Calculated properties

PBEsol gives the band of the W-O stretch of OH bonded to Ga and W (one mode per cell) at the reacting site after the step O-WF5* + H2O → O-WF4(OH)* + HF (earlier: WF6 binds at O-H and loses F as HF) on amorphous InGaZnO4 with 6.9 OH/nm² (in-plane cell area of 1.2 nm²) (remark: one small patch, and a learned potential made the glass; the product may have lower forms) a bond length averaged over the stretching bonds of 2.091 Å.

transition-state theory on RPBE with r²SCAN+rVV10's prefactor predicts that one cobalt adatom on a 1×1 commensurate silver overlayer two atomic layers thick on Mo(110) (remark: not checked against measurements; a lower site may have been missed; the added element's arrangement is assumed) has a rate constant k_hop(25 °C) per path, second easiest direction of 1.9e+09 s⁻¹, a rate constant k_hop(100 °C) per path, second easiest direction of 8.4e+09 s⁻¹, a rate constant k_hop(250 °C) per path, second easiest direction of 4.6e+10 s⁻¹ and a rate constant k_hop(400 °C) per path, second easiest direction of 1.2e+11 s⁻¹.

r²SCAN ΔSCF on r²SCAN+rVV10 geometries gives a C atom (bonded to H, 2 C and Ru; C-C 1.42 Å, C-Ru 2.20 Å; one of 6 alike) of intact adsorbed (benzene)(1,3-cyclohexadiene)ruthenium on clean Co(0001) (adsorption density 1.19 nm⁻²) (remark: its lab check passed, but had no case like this; partly dissociated, with a bond stretched by over 18%; a charge-transfer final state, so the main line may lie higher) a C 1s core-level binding energy relative to EF (calibrated against one experimental peak) of 285.01 eV.

optB88-vdW//rev-vdW-DF2 gives CoCl on Al/Co-terminated CoAl(110) with 5.5 preadsorbed C2H5 per nm² (in-plane cell area 0.91 nm²) (remark: the same calculation in rev-vdW-DF2 missed its lab check on clean surfaces; the program warned about an electronic state; the search may have missed a lower arrangement of the layer) a formation energy E_f with respect to solid cobalt and gaseous HCl and H2 of -0.39 eV and a ΔΔE_ads vs. clean surface (positive = weaker binding) of 0.27 eV.

ωB97X-D3(BJ) predicts that the transition state of the gas-phase abstraction Co(acac)2 + NH2 → Co(CH3C(O)CHC(CH2)O)(acac) + NH3 (quintet path; acac: acetylacetonate) has a breaking C–H bond length of 1.29 Å, a MBO of the breaking C–H bond of 0.59, a length of the developing nitrogen–hydrogen bond of 1.31 Å and a Mayer bond order of the forming N-H bond of 0.48.

r²SCAN+rVV10 predicts that a top Ga atom (originally bonded to 5 F) carrying 1 en (en = ethylenediamine) on five-coordinate site of GaF3(01-12) (surface area of 2.01 nm² per cell) has a Bader charge on Ga of 2.16 e, a combined Bader charge of the ligands of 0.40 e, a displacement of the Ga atom away from the surface of 0.20 Å, a bond length from the Ga atom to its nearest bonded surface atom of 1.90 Å and a no. of Ga-surface bonds left of 5.

G0W0@r²SCAN + r²SCAN+rVV10 relaxation energies predicts that the point defect H_As in ordered AlSb0.5As0.5 (P-4m2) (ordered alloy) (remark: spin-orbit coupling matters here, and is left out; a charge may not be stable; not converged with the cell's size; not checked against measurements) has an acceptor ionization energy (0/1-) of 1.49 eV.

RPBE gives an Ag adatom on Au(111) (remark: the same calculation in r2SCAN+rVV10 missed its lab check on barriers) an adatom migration barrier for hopping in the most favourable direction of 0.074 eV.

LAK on r²SCAN geometries gives an O atom (bonded to 2 In and 1 Ga at 1.83 to 2.17 Å) in non-crystalline In-Ga oxide of metal composition In:Ga = 1:1 (defect-free, melt-quenched sample 7) (remark: such values missed their lab check; a learned potential made the glass; the sign means little, as η is near 1) an oxygen-17 quadrupolar coupling C_Q of 4.03 MHz.

HSE06 gives Nb on Zr's site next to Y on Zr's site in monoclinic ZrO2 (P21/c) (charge +1, spin 1/2, about C1 symmetry, nucleus: Zr with 7 O at 2.03 to 2.34 Å, 2.17 Å from the atom with the most spin) (remark: the isotropic part is numerically unsure by about 3 MHz; the isotropic part lacks core polarization) a ⁹¹Zr isotropic hyperfine coupling constant of 10.7 MHz.

harmonic transition-state theory on RPBE//rev-vdW-DF2 gives CH2C(ads) → CHC(ads) + H(ads) on Ir(111) at a N precoverage of 3.9 nm⁻² (in-plane cell area 1.03 nm²) a log₁₀ of the forward rate constant kf (s⁻¹) at 200 °C of -3.8, a log₁₀ of the forward rate constant kf (s⁻¹) at 300 °C of -0.8, a log₁₀ of the forward rate constant kf (s⁻¹) at 400 °C of 1.4 and a base-10 logarithm of the per-site reverse rate constant in s⁻¹ at 300 °C and unit coverages of 6.2.

HSE06 gives a nearest-neighbor Ti_Si–B_Si pair in β-Si3N4 (P63/m) (charge 0, spin 1/2, about Cs symmetry, nucleus: N with 3 Si at 1.74 to 1.75 Å, 2.82 Å from the atom with the most spin, mean of 2 alike) a ¹⁴N isotropic hyperfine coupling constant of 5.89 MHz, a dipolar hyperfine coupling T of ¹⁴N (A∥ = A_iso + 2T) of 4.72 MHz, a quadrupolar coupling constant CQ for nitrogen-14 of -1.48 MHz, an EFG asymmetry (Vxx − Vyy)/Vzz of 0.13, a local spin population from Voronoi analysis of 0.082 electrons and an integrated s spin density inside the atomic PAW sphere of 0.003 electrons.

r2SCAN predicts that C on N's site next to a vacancy of N in BN (F-43m) (charge +2, Cs symmetry, local vibrational mode: the only one, mainly a stretch of B-C) (remark: may lie within the host's longitudinal optical band) has a KE(defect C)/KE(mode) of 0.40, a fractional contribution to the mode kinetic energy from a B neighbour 1.48 Å away from the C of the defect of 0.40 and a displacement angle θ relative to ⟨111⟩ (defect C) of 27 °.

transition-state theory with Eckart tunneling on PW6B95-D3(BJ)//ωB97X-D3(BJ) predicts that the gas-phase abstraction Rh(MeCp)(chd) + CH3 → Rh(cyclo[CH2CHCHCHCHCH])(MeCp) + CH4 (chd: 1,3-cyclohexadiene) (remark: not checked against measurements) has a log10 k_HPL at 100 °C (k in cm³/molecule/s) of -15.6, a log10 k_HPL at 200 °C (k in cm³/molecule/s) of -15.2, a log10 k_HPL at 300 °C (k in cm³/molecule/s) of -14.8 and a log10 k_HPL at 400 °C (k in cm³/molecule/s) of -14.5.

r2SCAN gives a nearest-neighbor Si_In–Cd_In pair in zinc-blende InP (charge 0, Cs symmetry, local vibrational mode: the 6th highest of 8 found about its light atoms, in a phonon gap) (remark: its lab check passed, but had no case like this; further local modes may be missing) a mode frequency (harmonic) of 210 cm⁻¹ and a harmonic LVM frequency ω with ³⁰Si instead of ²⁸Si as the defect Si atom of 208 cm⁻¹.

ωB97M-V/SMD//B3LYP-D4 gives the first transition state in the aqueous cleavage of the Si-Si bond of Si(SiH3)2F-SiH3 (a cluster model of silicon) by F⁻ with NH4⁺ (3 further explicit waters, etchant at 1 mol/L, its parts already together, associative path; at this point: Si-F forms) a Si(central)–Si(leaving) Wiberg index of 0.97, an IAO charge on the central Si atom of 0.51 e and a net atomic charge of the leaving Si from IAO population analysis of 0.39 e.

LAK on r²SCAN geometries gives a Ga atom (bonded to 4 O at 1.86 to 1.89 Å) in amorphous In-Ga oxide (In:Ga = 1:5) (defect-free, quenched sample 3) (remark: such values missed their lab check; a learned potential made the glass) a ⁷¹Ga quadrupole coupling C_Q (eQV_zz/h) of 21.2 MHz.

r²SCAN with semicore states gives a Ga atom (bonded to 4 O at 1.82 to 1.90 Å) in amorphous In-Ga-Zn-O (In:Ga:Zn = 3:2:1) (defect-free, melt-quenched sample 8) (remark: such values missed their lab check; a learned potential made the glass) a ⁷¹Ga quadrupole coupling C_Q (eQV_zz/h) of 23.0 MHz.

optB88-vdW//rev-vdW-DF2 gives the reaction Ru(C6H6)(chd)* → Ru(cyclo[CH2CHCHCHCHCH])(C6H6)* + H* on Al-terminated RuAl(100) precovered with 6.2 CH3 per nm² (1.61 nm² cell, chd: 1,3-cyclohexadiene) (remark: the same calculation in rev-vdW-DF2 missed its lab check on clean surfaces' barriers; any barrier to entering the layer is left out) an ETS relative to the gas-phase reactant of -0.15 eV.

harmonic transition-state theory on rev-vdW-DF2 gives the reaction Ru(CH2CHCHCH2)(PhEt)* + O* → Ru(PhEt)* + CH2CHCHCH2O* on Ru(0001) precovered with 7.5 O per nm² (1.59 nm² cell, PhEt: ethylbenzene) (remark: this method missed its lab check on clean surfaces' barriers; an adsorbate's ring lies on the surface, and has nearly left its metal; an adsorbed state may be short-lived; the barrier may be far too high, as the path may not begin at the reactant's lowest pose; only an estimate, as no saddle converged; may be too fast, as any rise to the separated fragments isn't counted) a log10(kf/s⁻¹) at 200 °C, per site at unit coverages of -8.3, a log10(kf/s⁻¹) at 300 °C, per site at unit coverages of -4.4 and a log10(kf/s⁻¹) at 400 °C, per site at unit coverages of -1.7.

RPBE//rev-vdW-DF2 predicts that the decomposition of adsorbed Si3H8 to adsorbed SiH3SiHSiH3 and adsorbed H on silicon-terminated HfSi(210) (indexed with b < c < a) (remark: not checked against measurements; an adsorbate has partly split) has a reaction energy with each species adsorbed separately of -0.09 eV.

HSE06 on r²SCAN geometries gives an In atom (with a share of the trapped electrons; neighbours O at 2.13, 2.23, 2.25 and 2.53 Å; nearest metal In at 2.96 Å; 1.79 Å from the defect) at an O vacancy (charge 0; the missing O was bonded to 4 In; nearest metals In at 1.8 Å, In at 2.1 Å, In at 2.2 Å, In at 2.8 Å and In at 3.5 Å) in amorphous In-Ga-Zn-O (In:Ga:Zn = 4:1:1) (remark: such values missed their lab check, which had only other elements; a learned potential made the glass; includes a lasting rearrangement of the glass; the sign means little, as η is near 1) a ¹¹⁵In quadrupolar coupling constant C_Q of 290 MHz and an electric-field-gradient (EFG) asymmetry η of 0.93.

PBEsol predicts that polar orthorhombic (Pca21) ZrO2 with Nd on 6.25% of the cation sites and compensating vacancies on 1.56% of the O sites ((111) film at 0% biaxial strain, one quasi-random Zr30Nd2O63 cell, uniform polarization reversal with oxygen crossing the cation planes, through Pbcm) (remark: not checked against measurements) has a polarisation switching barrier of 128.4 meV per formula unit, an end-point energy difference of the switching path (final minus initial) at fixed dopant arrangement of 3.8 meV per formula unit and a spontaneous polarisation along c, taken as half the switched charge of 66.0 μC/cm2.

TASK on r²SCAN+rVV10 geometries gives a RuAl(110)/FE-Hf0.5Zr0.5O2(001) (Pca2_1)/RuAl(110) junction at zero bias (short circuit) (8 cation planes thick, ordered alloy, CsCl-type RuAl strained to fit the film, abrupt single-domain model, polarization counted from cubic fluorite, with 1/2 O added and 1/2 H added for each outermost cation at its top interface) (remark: not checked against measurements; such voltages were far off in lab checks, mostly with the wrong sign) a V_built-in (top-electrode minus bottom-electrode electron barrier, zero electric displacement) of 0.06 V.